Simulation summary

1. α-quartz SiO2 (space group P3221), Ge on Si's site next to a vacancy of O, net spin 1 μB at charge +1 and 0 μB at charge 0, in a metastable form at charge 0: HSE06 (remark: one charge is never the lowest (negative U)) donor level (+/0) above Ev 3.45 eV, donor level (+/0) below Ec 4.37 eV
2. rutile TiO2 (space group P42/mnm), Ni on Ti's site, charge +1, spin 1/2, about C1 symmetry, nucleus: Ni with 6 O at 1.85 to 1.89 Å, part of the defect, 1.85 Å from the atom with the most spin: HSE06 (remark: transition-metal guests' couplings missed their lab check; this charge is never the stable one; the ground state is unsure) principal component of A(⁶¹Ni) with the smallest absolute value 14.8 MHz, ⁶¹Ni A-tensor principal value (middle by magnitude) 18.9 MHz, largest-magnitude principal value of the ⁶¹Ni hyperfine tensor 21.0 MHz, core-polarisation contribution to a_iso(⁶¹Ni) -2.52 MHz
3. aqueous [Ru(NH3)4(H2O)2]⁴⁺, octahedral, triplet: ωB97M-V/SMD//B3LYP-D4 with 12 explicit outer waters (remark: a species often fell apart among outer waters) total outer-water charge (IAO) 0.97 e
4. V_O+2H complex in a-InGaZnO (In:Ga:Zn = 10:1:1), mean over sites: HSE06 + transition-state theory with r2SCAN prefactors (remark: a learned potential made the glass; not checked against measurements; in r2SCAN it would probably ionise first at some sites; a larger cell would probably lower r2SCAN's barrier at most sites) log10 k, k in s⁻¹, for the lowest-barrier conversion of two H on metals into one H on metal and one hydroxyl, charge state 0, 100 °C -4.8, log10 k, k in s⁻¹, for the lowest-barrier conversion of two H on metals into one H on metal and one hydroxyl, charge state 0, 250 °C 0.4
5. amorphous In-Ga-Zn oxide (In:Ga:Zn = 1:2:1), O atom (bonded to 2 Ga and 2 Zn at 1.88 to 2.14 Å), defect-free, quenched sample 5: HSE06 on r2SCAN geometries (remark: such values missed their lab check; a learned potential made the glass; the sign means little, as η is near 1) electric quadrupole coupling constant C_Q of the O-17 nucleus 1.88 MHz
6. amorphous Ga-Zn oxide (Ga:Zn = 2:1), Zn atom (bonded to 3 O; 3.92 Å from the defect) at an O vacancy (charge +2; the missing O was bonded to 2 Ga and 1 Zn; nearest metals Ga at 2.3 Å, Zn at 2.3 Å, Ga at 2.4 Å, Ga at 3.1 Å and Ga at 3.4 Å): r2SCAN (remark: not checked against measurements; a learned potential made the glass; without the cell's charged background, about 0.2 eV higher per unit of positive charge; with the core hole its sign may differ) initial-state contribution to the Zn 1s binding energy shift from the average over Zn atoms in the defect-free film 0.92 eV, defect-induced initial-state shift in the Zn 1s binding energy of the same atom 0.14 eV
7. TiAlN2 (space group I41/amd), Br trapped at a vacancy of Al, Br next to 6 N and 3 Ti and 1 Al, one Ti atom moved from its own site to a site of Al: PBEsol on rescaled r2SCAN geometries (remark: not checked against measurements; the small cell strains the interstitial, raising its energy; the lone vacancy reconstructs, with one Ti atom moved from its own site to a site of Al) Eb of interstitial Br to the vacancy (no ZPE, Eb > 0 for attraction) 2.42 eV, Eb(Br–vacancy) for interstitial Br (positive = bound, incl. r²SCAN ZPE) 2.42 eV
8. outward B diffusion step at the TiSi(210) surface terminated by Si and Ti, axes b < c < a, 1.0 B atoms/nm², from its most stable site 2.15 to 4.3 Å deep to that up to 2.15 Å deep: rev-vdW-DF2 (remark: not checked against measurements) overall activation barrier Ea (not ZPE-corrected) 1.85 eV, ZPE-corrected barrier minus uncorrected barrier -0.01 eV, rate prefactor ν at 300 °C 7e+12 s⁻¹